DFT results

Within PBEsol on HSE06 geometries, a missing Al atom complexed with Zn incorporated on the Al sublattice in α-aluminium oxide (R-3c) (charge -1, spin 3/2, about C1 symmetry, nucleus: Al with 6 O at 1.82 to 2.00 Å, 3.71 Å from the atom with the most spin, mean of 2 alike) (remark: the ground state is unsure) is found to have an e²qQ/h of ²⁷Al of 3.51 MHz and a spin density integrated over the atom's Voronoi cell of -0.003 electrons.

Within r2SCAN on HSE06 geometries, Ga incorporated on the Al sublattice complexed with C incorporated on the N sublattice in wurtzite aluminium nitride (P6_3mc) (charge +1, spin 1, about C1 symmetry, nucleus: Al with 3 N at 1.85 Å and 1 C at 2.15 Å, 2.15 Å from the atom with the most spin) is found to have an e²qQ/h of ²⁷Al of 16.9 MHz and a spin density integrated over the atom's Voronoi cell of 0.066 electrons.